Calculated properties

MgCuSi2As4 in I-4
functional: r2SCAN
average QTAIM atomic volume of Mg: 7.1 Å3
average QTAIM atomic volume of Cu: 16.0 Å3
average QTAIM atomic volume of Si: 14.2 Å3
average QTAIM atomic volume of As: 30.9 Å3

Ca2RuIrO6 in C2/m
functional: r2SCAN
average QTAIM atomic volume of Ca: 10.7 Å3
average QTAIM atomic volume of Ru: 10.9 Å3
average QTAIM atomic volume of Ir: 12.2 Å3
average QTAIM atomic volume of O: 11.3 Å3

Mg6CuAg in I4/mmm
functional: r2SCAN
average QTAIM atomic volume of Mg: 14.4 Å3
average QTAIM atomic volume of Cu: 31.7 Å3
average QTAIM atomic volume of Ag: 37.9 Å3

scandium copper carbide (Sc6CuC4) in Cmcm
functional: r2SCAN
average QTAIM atomic volume of Sc: 10.7 Å3
average QTAIM atomic volume of Cu: 26.3 Å3
average QTAIM atomic volume of C: 18.7 Å3